DFT results

1. MgCdPt2In2 (P-4m2): DFT (PBEsol) (remark: without LO-TO splitting) maximum zone-center phonon frequency (no LO-TO splitting) 244 cm^-1
2. TaVGa2 (Amm2), -0.8% biaxial strain in the (001) plane: r2SCAN meta-GGA (remark: without LO-TO splitting) maximum zone-center phonon frequency (no LO-TO splitting) 317 cm^-1
3. Co3PtN (Pm-3m), +1% biaxial strain in the (001) plane: HSE06 hybrid DFT (remark: without LO-TO splitting) maximum zone-center phonon frequency (no LO-TO splitting) 620 cm^-1
4. ordered Mg0.75Hg0.25Se (R-3m): r2SCAN meta-GGA (remark: without LO-TO splitting) maximum zone-center phonon frequency (no LO-TO splitting) 317 cm^-1
5. BaSrCa2Sb2O (I4mm), -3.6% biaxial strain in the (001) plane, other dimensions held: SevenNet-0 (machine-learned potential) (remark: without LO-TO splitting) maximum zone-center phonon frequency (no LO-TO splitting) 250 cm^-1
6. CsRbCd2P2 (P4mm), -1.6% biaxial strain in the (001) plane: PET-MAD-S 1.6+D3(BJ) (machine-learned potential) (remark: without LO-TO splitting) maximum zone-center phonon frequency (no LO-TO splitting) 257 cm^-1
7. Be2Cd2ZnTe5 (R3m): HSE06 hybrid DFT (remark: without LO-TO splitting) maximum zone-center phonon frequency (no LO-TO splitting) 484 cm^-1
8. Au3In (Pmmn), -2% uniaxial strain along [001]: r2SCAN meta-GGA (remark: without LO-TO splitting) maximum zone-center phonon frequency (no LO-TO splitting) 152 cm^-1
9. YCu2GeP (I4mm): PET-OMat-S (machine-learned potential) (remark: without LO-TO splitting) maximum zone-center phonon frequency (no LO-TO splitting) 321 cm^-1
10. SnPbGe3Si3 (Pm), +2% biaxial strain in the (001) plane, other dimensions held: PET-OMAD-S (machine-learned potential) (remark: without LO-TO splitting) maximum zone-center phonon frequency (no LO-TO splitting) 361 cm^-1
11. Ta2TiSi2C5 (P3m1): DFT (PBEsol) (remark: without LO-TO splitting) maximum zone-center phonon frequency (no LO-TO splitting) 760 cm^-1
12. GaTaO4 (F-43m): r2SCAN meta-GGA (remark: without LO-TO splitting) maximum zone-center phonon frequency (no LO-TO splitting) 1058 cm^-1